tetragonal Ca$_4$Pt$_2$FeNiN$_2$ (I4/mmm) was studied in DFT (LDA) (remark: doubtful: it includes the strain energy of another functional's geometry), where its energy of mixing from Ca2PtNiN and Ca2PtFeN in the P4/mmm structure equals -49.06 meV/atom.